Simulation summary

When the initial uptake of MoCl5 after the inhibitor 3-hexyne (100 Pa; a full layer wherever it stays) on bare Mo(110) versus methylated amorphous SiO2 (a model of SiOCH), with 2.8 Si-CH3 and 1.4 OH per nm² (precursor at 10 Pa) is calculated with transition-state theory on r²SCAN+rVV10 (no better than guessing on published processes) (remark: this method missed its lab check on sticking probabilities; first steps on ideal surfaces, not a film's selectivity; one patch of a glass that a learned potential made; the limits are for a further step that takes 1 s or no time; the slab may have a lower form; this approach missed its lab check on selectivity; uptake on Mo(110) is rough), the lower estimate of log10 of the relative uptake rate, Mo(110) vs. SiOCH, at T = 400 °C is 1.3, the lower estimate of log10 of the relative uptake rate, Mo(110) vs. SiOCH, at T = 550 °C is -1.4, the orders of magnitude by which uptake on Mo(110) is faster than on SiOCH at 400 °C, upper limit is 3.7 and the orders of magnitude by which uptake on Mo(110) is faster than on SiOCH at 550 °C, upper limit is 3.8.